Q: What does DFT (r2SCAN) give for PtGeS (Pca21) (temperature: 300)?
A: The r2SCAN BTE lattice thermal conductivity along c at room temperature is 25.94 W/mK and the κL(isotopically pure)/κL(natural) − 1 (r2SCAN, 300 K) is 3.9 %.